{"formula": "TiSi2O6", "sg": "No. 5", "xc": "LDA+U", "remark": "doubtful", "effective mass of electrons [mₑ]": 3.85}
{"formula": "In4GaAlP6", "sg": "No. 8", "case": "under uniaxial strain of +3% in the [100] direction, other dimensions fixed", "xc": "rVV10", "effective mass of electrons [mₑ]": 0.07}
{"formula": "ordered Hf0.25Ti0.25Zr0.5O2", "sg": "No. 121", "xc": "TASK", "effective mass of electrons [mₑ]": 3.23}
{"formula": "Ga3TeSeS", "case": "sheet, +3% biaxial strain in its plane", "xc": "DFT-LDA", "effective mass of electrons [mₑ]": 0.16}
{"formula": "GeBi2Sb2Te7", "sg": "No. 164", "case": "-1.2% (0001) biaxial strain", "xc": "rev-vdW-DF2", "remark": "doubtful", "effective mass of electrons [mₑ]": 0.11}
{"formula": "Hf3TiO8", "sg": "C222", "case": "+1% biaxial strain in the (001) plane", "xc": "DFT (PBE)", "effective mass of electrons [mₑ]": 1.04}
{"formula": "WMoSe2Te2", "sg": "P3m1", "case": "-0.5% biaxial strain in the (0001) plane", "xc": "optB88-vdW", "effective mass of electrons [mₑ]": 0.57}
{"formula": "ordered Ga0.4Al0.6Sb", "sg": "No. 44", "xc": "DFT-LDA", "remark": "doubtful: the result may owe much to the strain of another method's geometry", "effective mass of electrons [mₑ]": 0.05}
{"formula": "Al2PAs", "sg": "R3m", "xc": "rSCAN", "effective mass of electrons [mₑ]": 0.32}
{"formula": "ScTaCl8", "sg": "P2", "case": "+4.5% shear strain between [010] and [100]", "xc": "PBE+D3(BJ)", "effective mass of electrons [mₑ]": 2.75}
{"formula": "ordered Ga0.75Al0.25P", "sg": "No. 25", "case": "uniaxial strain ε = -2% along [001]", "xc": "PBE+D3(BJ)", "effective mass of electrons [mₑ]": 0.31}
{"formula": "HfSi3C4", "sg": "No. 156", "xc": "GFN1-xTB (tight binding)", "remark": "doubtful", "effective mass of electrons [mₑ]": 2.81}